Simulation summary

Within DFT-r2SCAN, the neutral point defect V$_{S}$ in Cs$_2$MoS$_4$ [Pnma] is found to have a ΔM$_{tot}$ per vacancy of 0.00 Bohr magnetons.

Within DFT-r2SCAN, Sr$_2$ZnAsN [P2$_1$/m] is found to have an atomic volume of 22.6 Å3/atom.

Within r2SCAN+rVV10, La$_5$V$_3$O$_7$S$_6$ [Pmmn] is found to have an atomic volume of 16.5 Å3/atom.

SrNi$_{10}$Bi$_6$ [Pnma] was studied in DFT-r2SCAN, where its net spin moment equals 0.00 Bohr magnetons per atom.

Pb16Ti15RuO48 [I4/mmm] was studied in r2SCANh, where its density equals 8.39 g/cm³ and its decomposition energy (negative if stable) equals 34 meV per atom.

The (1 1 0) surface of Cd$_3$BeTe$_4$ [P-43m] was studied in r2SCAN+rVV10, where its semi-local DFT electron affinity (EA) equals 3.64 eV and its semilocal ionization energy equals 5.51 eV.

The (1 0 6) surface of Y$_2$NiAlGe$_5$ [Amm2] (non-spin-polarized) was studied in DFT-r2SCAN, where its surface energy σ equals 1.18 J/m2.

The (0 0 1) surface of Zr$_2$GeAsTe$_2$ [P-4m2] was studied in r2SCAN+D4, where its work function equals 4.56 eV.